DFT results

Formula & Space group & Method & Remark & Lowest optical phonon frequency at Γ (imaginary shown as negative) [cm-1] \\
\hline
monoclinic Hf2 Se8 Sn1 V1 & P2/m, No. 10 & rVV10 & not the ground state & -108.8 \\
monoclinic Pt2 S10 Sn3 & C2/m, No. 12 & rVV10 & - & 36.26 \\
tetragonal Cu2 Mg1 Mn1 S4 & I4̄2m, No. 121 & PET-OMat-S (machine-learned potential) & - & 72.69 \\
monoclinic La2 Mg3 Pd2 & C2/m, No. 12 & PBEsol & - & 62.61 \\
orthorhombic Au2 In1 Mg3 & Pmc2₁, No. 26 & PET-MAD-S 1.6 (machine-learned potential) & - & 37.78 \\
cubic Co2 Mg1 Zr1 & Fm3̄m, No. 225 & PBEsol & - & 193.7 \\
orthorhombic Ga6 Mn5 & Immm, No. 71 & PBEsol & - & 69.92 \\
orthorhombic I3 K2 Na1 & Immm, No. 71 & PET-OMat-S (machine-learned potential) & - & 11.39 \\
Ti2CuAl4 & R3m & EAM (force field) & - & 40.09 \\
orthorhombic Cd4 Hg1 S1 Se4 & Imm2, No. 44 & PET-OMat-S (machine-learned potential) & - & 24.69 \\
tetragonal Co1 Fe5 Mn2 & I4mm, No. 107 & PET-OMat-S (machine-learned potential) & - & 194.7 \\
Ba2IrPdIn4 & Amm2 & PET-MAD-S 1.6 (machine-learned potential) & - & 59.35 \\
Au3AgSn2 & Cmcm & PBEsol & - & 34.25 \\
cubic As1 Fe1 Mn1 & F4̄3m, No. 216 & PET-OMat-S (machine-learned potential) & - & 217.9 \\
cubic Al1 Fe1 Mn1 Mo1 & F4̄3m, No. 216 & MACE-MPA-0 (machine-learned potential) & - & 180.3 \\
RhAsP & P21 & PBEsol & - & 115.9 \\
MnAu3 & I4/mmm & r²SCAN & - & 68.81 \\
tetragonal Ni4 Sn6 Y1 & I4̄2m, No. 121 & PBEsol & - & 43.27 \\
monoclinic As4 Ca1 In2 Sr2 & C2/m, No. 12 & MACE-MPA-0 (machine-learned potential) & - & 48.58 \\
monoclinic Ba3 Pd2 Zn4 & C2/m, No. 12 & PBEsol & - & 46.24 \\
monoclinic Co1 Cu5 Ti6 & C2/m, No. 12 & PBEsol & - & -66.41 \\
trigonal Hf2 N4 Ti1 Zr1 & P3m1, No. 156 & PBEsol & - & 99.68 \\
tetragonal Mn2 Nb1 Zr1 & P4/mmm, No. 123 & MACE-MPA-0 (machine-learned potential) & - & 95.72 \\
LaSc2Ga4 & Immm & PBEsol & - & 76.10 \\